- yttrium niobium oxide (YNb3O6) (P-62m): r2SCAN cell volume per atom 13 A^3/atom